First-principles data

According to PET-OMAD-S (machine-learned potential), TaWTiC3 (tantalum tungsten titanium carbide) in R3, No. 146 has an elastic constant C44 of 111.3 GPa, a νH of 0.278, a polycrystalline longitudinal elastic wave velocity vl of 6.314 km s⁻¹, a speed of sound (shear waves, polycrystal) of 3.503 km s⁻¹ and a Debye temperature from elastic constants of 528.1 K.

At the SevenNet-l3i5 (machine-learned potential) level, the Ti-Nb-Rh compound TiNb2Rh3 in P4/mmm, No. 123 shows an elastic constant C44 of 58.27 GPa, a νH of 0.418, a polycrystalline longitudinal elastic wave velocity vl of 5.350 km s⁻¹, a speed of sound (shear waves, polycrystal) of 2.006 km s⁻¹ and a Debye temperature from elastic constants of 270.7 K.

According to DFT-PBEsol, Zr4PdPt3Ge4 in P-43m has an elastic constant C44 of 77.72 GPa, a νH of 0.320, a polycrystalline longitudinal elastic wave velocity vl of 4.953 km s⁻¹, a speed of sound (shear waves, polycrystal) of 2.550 km s⁻¹ and a Debye temperature from elastic constants of 317.8 K.

At the PET-OMat-S+D3(BJ) (machine-learned potential) level, Ag2HfI6 (silver hafnium iodide) in R-3, No. 148 shows an elastic constant C44 of 6.91 GPa and a νH of 0.309.

At the PET-OMat-S (machine-learned potential) level, Ba3CaSe4 (barium calcium selenide) in P4/mmm, No. 123 shows an elastic constant C44 of 16.38 GPa, a νH of 0.251, a polycrystalline longitudinal elastic wave velocity vl of 3.815 km s⁻¹, a speed of sound (shear waves, polycrystal) of 2.200 km s⁻¹ and a Debye temperature from elastic constants of 222.3 K.

According to PET-OMAD-S (machine-learned potential), Zr3Pd4Bi2As2 (zirconium palladium bismuth arsenide) in I-42m, No. 121 has an elastic constant C44 of 37.99 GPa, a maximum phonon frequency at Γ (simulation cell) of 227.9 cm^-1, an enthalpy of mixing ΔH_mix from the I-42m end members Zr3Pd4As4 and Zr3Pd4Bi4 of 36.95 meV per atom, a νH of 0.357, a polycrystalline longitudinal elastic wave velocity vl of 4.122 km s⁻¹ and a speed of sound (shear waves, polycrystal) of 1.942 km s⁻¹.

According to PET-OMat-S (machine-learned potential), W2Ti4C5Si in P3m1, No. 156 (remark: doubtful: the cell is unstable against strain in DFT) has an elastic constant C44 of 17.54 GPa and a νH of 0.365.

According to PET-MAD-S 1.6 (machine-learned potential), InAlSi2 (indium aluminum silicide) in P4/mmm, No. 123 has an elastic constant C44 of 8.81 GPa, a νH of 0.396, a polycrystalline longitudinal elastic wave velocity vl of 4.036 km s⁻¹, a speed of sound (shear waves, polycrystal) of 1.677 km s⁻¹ and a Debye temperature from elastic constants of 214.0 K.

According to PET-OMAD-S (machine-learned potential), the Sc-Zr-Al compound ScZr2Al in P4/mmm, No. 123 has an elastic constant C44 of 57.34 GPa, a νH of 0.309, a polycrystalline longitudinal elastic wave velocity vl of 5.050 km s⁻¹, a speed of sound (shear waves, polycrystal) of 2.656 km s⁻¹ and a Debye temperature from elastic constants of 321.4 K.

At the PET-OMat-S (machine-learned potential) level, the Ba-Ca-Zn-Cd compound BaCaZn2Cd2 in P-3m1, No. 164 shows an elastic constant C44 of 8.99 GPa and a νH of 0.333.

At the PET-OMat-S (machine-learned potential) level, the Sc-Ni-Cu compound Sc4NiCu3 in P4/mmm, No. 123 shows an elastic constant C44 of 47.50 GPa, a νH of 0.327, a polycrystalline longitudinal elastic wave velocity vl of 5.122 km s⁻¹, a speed of sound (shear waves, polycrystal) of 2.598 km s⁻¹ and a Debye temperature from elastic constants of 338.4 K.

At the DFT-PBEsol level, the Sr-Cu-Ag compound SrCu3Ag2 in P6/mmm, No. 191 shows an elastic constant C44 of 36.12 GPa, an unscreened plasma energy averaged over polarisation directions of 5.742 eV, a basal-plane Drude plasma energy ħω_p of 4.727 eV, an unscreened plasma frequency along c of 7.363 eV, a directionally averaged resistivity–mean free path product of 11.81 10⁻¹⁶ Ω m² and a ρ0λ within the basal plane of 15.66 10⁻¹⁶ Ω m².

At the PET-MAD-S 1.6 (machine-learned potential) level, SrLaNS in R3m shows an elastic constant C44 of 52.33 GPa, a νH of 0.241, a polycrystalline longitudinal elastic wave velocity vl of 5.160 km s⁻¹, a speed of sound (shear waves, polycrystal) of 3.013 km s⁻¹ and a Debye temperature from elastic constants of 353.2 K.

At the hybrid DFT (HSE06) level, the Ca-Sc-Ga compound CaScGa in P4/nmm, No. 129 shows an elastic constant C44 of 18.41 GPa, a νH of 0.265, a polycrystalline longitudinal elastic wave velocity vl of 4.907 km s⁻¹, a speed of sound (shear waves, polycrystal) of 2.775 km s⁻¹ and a Debye temperature from elastic constants of 307.6 K.

At the DFT-PBEsol level, the Sc-Pt-Pd-In compound ScPtPdIn in F-43m, No. 216 shows an elastic constant C44 of 73.99 GPa, an unscreened plasma energy averaged over polarisation directions of 5.833 eV, a directionally averaged resistivity–mean free path product of 10.03 10⁻¹⁶ Ω m² and a νH of 0.384.

At the SevenNet-l3i5 (machine-learned potential) level, Ag2CaSnSe4 in I-42m shows an elastic constant C44 of 9.61 GPa, a νH of 0.419, a polycrystalline longitudinal elastic wave velocity vl of 3.023 km s⁻¹, a speed of sound (shear waves, polycrystal) of 1.130 km s⁻¹ and a Debye temperature from elastic constants of 122.5 K.

At the rVV10 level, Ti4STe7 in P3m1 shows an elastic constant C44 of 6.97 GPa and a νH of 0.316.

According to MACE-MPA-0 (machine-learned potential), Mg5S3SeTe in R3m, No. 160 has an elastic constant C44 of 13.16 GPa, a νH of 0.353, a polycrystalline longitudinal elastic wave velocity vl of 5.117 km s⁻¹, a speed of sound (shear waves, polycrystal) of 2.437 km s⁻¹ and a Debye temperature from elastic constants of 275.0 K.

At the SevenNet-l3i5 (machine-learned potential) level, YNiSiN in P4/nmm shows an elastic constant C44 of 43.15 GPa, a νH of 0.377, a polycrystalline longitudinal elastic wave velocity vl of 6.009 km s⁻¹, a speed of sound (shear waves, polycrystal) of 2.667 km s⁻¹ and a Debye temperature from elastic constants of 370.3 K.

At the PET-OMat-S (machine-learned potential) level, CuHg2AlSe4 (copper mercury aluminum selenide) in I-42m, No. 121 shows an elastic constant C44 of 27.83 GPa, a νH of 0.330, a polycrystalline longitudinal elastic wave velocity vl of 3.458 km s⁻¹, a speed of sound (shear waves, polycrystal) of 1.741 km s⁻¹ and a Debye temperature from elastic constants of 195.8 K.

At the MACE-MPA-0 (machine-learned potential) level, HfZr2B6 in P6/mmm shows an elastic constant C44 of 250.7 GPa, a νH of 0.163, a polycrystalline longitudinal elastic wave velocity vl of 8.483 km s⁻¹, a speed of sound (shear waves, polycrystal) of 5.383 km s⁻¹ and a Debye temperature from elastic constants of 810.3 K.

According to PET-OMAD-S (machine-learned potential), β-TeO3 has an elastic constant C44 of 137.2 GPa, a νH of 0.146, a polycrystalline longitudinal elastic wave velocity vl of 5.768 km s⁻¹, a speed of sound (shear waves, polycrystal) of 3.712 km s⁻¹ and a Debye temperature from elastic constants of 526.7 K.

At the SevenNet-l3i5 (machine-learned potential) level, Ca2ScNbO6 (calcium scandium niobium oxide) in R-3, No. 148 (remark: doubtful: the cell is unstable against strain in DFT) shows an elastic constant C44 of 19.67 GPa, a νH of 0.372, a polycrystalline longitudinal elastic wave velocity vl of 6.988 km s⁻¹, a speed of sound (shear waves, polycrystal) of 3.156 km s⁻¹ and a Debye temperature from elastic constants of 453.0 K.

At the PET-OMat-S (machine-learned potential) level, In3Ga3P5As in P3m1, No. 156 shows an elastic constant C44 of 31.22 GPa, a νH of 0.261, a HV (empirical estimate) of 5.342 GPa, a polycrystalline longitudinal elastic wave velocity vl of 4.935 km s⁻¹, a speed of sound (shear waves, polycrystal) of 2.805 km s⁻¹ and a Debye temperature from elastic constants of 321.4 K.